crystal  symmetry  system  method  strain component in the direction normal to (0001) [%]
trigonal ScInAlN$_{3}$  P3m1  biaxial ε$_{∥}$ = +0.5%, (0001) plane  PBEsol  -0.227
hexagonal LiRuN  P6$_{3}$mc  biaxial ε$_{∥}$ = +0.8%, (0001) plane  PBEsol  -0.716
hexagonal TaMoS$_{4}$  P-6m2  biaxial ε$_{∥}$ = -2.4%, (0001) plane  PBE+D3(BJ)  0.622
CdZnSSe  R3m  -0.5% biaxial strain in the (0001) plane  PBEsol  0.366